| crystal | symmetry | system | theory | BSE core-exciton binding energy of the first O K-edge peak [eV] | X-ray linear dichroism (XLD) at the oxygen K edge [Mb] |
|---|---|---|---|---|---|
| ramsdellite-type TiO2 | - | element: O, site: O2 | BSE on r2SCAN | 1.0 | 2.91 |
| In2Si2O7 | C2/m | element: O, site: O2 | BSE on r2SCAN | -0.1 | 2.53 |
| Ti3Sn7O20 | Cmmm | element: O, site: O1 | BSE on r2SCAN | -1.6 | 2.49 |
| Y3InO6 | Ia-3 | element: O | BSE on r2SCAN | -1.7 | 0.00 |